DFT results

## CaCu₂In (R-3m)
HSE06 results
formation energy: -0.22 eV per atom